Crystal; Space group; Functional; Result
trigonal MgBa2H6; #164; r2SCAN meta-GGA; net magnetization 0.00 μB per atom
tetragonal Be4LaCsN4(110) slab; #124; r2SCAN+rVV10; surface energy γ 0.96 J/m^2